When K2O6TeTi (No. 163) is calculated with r²SCAN+rVV10, the density is 4.00 g/cm³, the energy above competing phases is 5 meV/atom and the cohesive energy is 4.80 eV/atom.